First-principles data

- am-InGaZnO₄, In atom (bonded to 6 O; 3.41 Å from the defect) at interstitial H (charge -1; as a hydroxyl; nearest metals Zn at 2.6 Å, Zn at 2.7 Å, In at 2.7 Å, Ga at 3.1 Å and Ga at 3.3 Å): r2SCAN (remark: such values missed their lab check, which had only other elements; a learned potential made the glass; metals trap two of the electrons, and in HSE06 such forms are almost never as stable as charge +1; includes a lasting rearrangement of the glass) ¹¹⁵In quadrupolar coupling constant C_Q -138 MHz, asymmetry parameter of the nuclear quadrupole interaction 0.62